Calculated properties

Compound  Space group  Case  Theory  Remark  Result
C4H15B11Br6Ge  P-1  -  rVV10  -  shear modulus (VRH average) 5.85 GPa; isotropic Young's modulus in the Voigt–Reuss–Hill (VRH) scheme 15.18 GPa; Voigt-Reuss-Hill Poisson ratio ν_VRH 0.296
cubic InMo4Ti  F-43m  same cell size and shape as TiFe4In  PET-OMat-S (machine-learned potential)  -  shear modulus (VRH average) 121.4 GPa; isotropic Young's modulus in the Voigt–Reuss–Hill (VRH) scheme 335.1 GPa; C11 609.2 GPa; C12 396.7 GPa; C44 132.7 GPa; Voigt-Reuss-Hill Poisson ratio ν_VRH 0.381
rhombohedral Co3CuPt  R3m  -  SevenNet-0 (machine-learned potential)  -  shear modulus (VRH average) 55.68 GPa; isotropic Young's modulus in the Voigt–Reuss–Hill (VRH) scheme 152.9 GPa; C11 336.6 GPa; C12 189.6 GPa; C13 109.8 GPa; C33 324.8 GPa
MnFe2Si  Fm-3m  -  PBEsol  doubtful  shear modulus (VRH average) 78.51 GPa; isotropic Young's modulus in the Voigt–Reuss–Hill (VRH) scheme 214.4 GPa; Voigt-Reuss-Hill Poisson ratio ν_VRH 0.365
trigonal Ba3CoLa6Ni2  P-31m  -  MACE-MPA-0 (machine-learned potential)  -  shear modulus (VRH average) 3.84 GPa; isotropic Young's modulus in the Voigt–Reuss–Hill (VRH) scheme 10.74 GPa; C11 30.96 GPa; C12 16.29 GPa; C13 10.07 GPa; C33 28.12 GPa
tetragonal ordered Ba0.8Ca0.2O  I4/m  -  MACE-MPA-0 (machine-learned potential)  -  shear modulus (VRH average) 37.35 GPa; isotropic Young's modulus in the Voigt–Reuss–Hill (VRH) scheme 94.28 GPa; C11 117.5 GPa; C12 41.56 GPa; C13 38.84 GPa; C33 120.5 GPa
monoclinic CoI3  C2/m  -  rev-vdW-DF2  -  shear modulus (VRH average) 12.58 GPa; isotropic Young's modulus in the Voigt–Reuss–Hill (VRH) scheme 31.41 GPa; Voigt-Reuss-Hill Poisson ratio ν_VRH 0.248
cubic InLiNiZr  P-43m  -  MACE-MPA-0 (machine-learned potential)  -  shear modulus (VRH average) 45.60 GPa; isotropic Young's modulus in the Voigt–Reuss–Hill (VRH) scheme 115.3 GPa; frequency of the highest optical mode at Γ in the computed cell 380.2 1/cm; ΔE relative to the F-43m configuration 132.7 meV per atom; Voigt-Reuss-Hill Poisson ratio ν_VRH 0.264; longitudinal sound speed in the polycrystalline material 4.596 km s⁻¹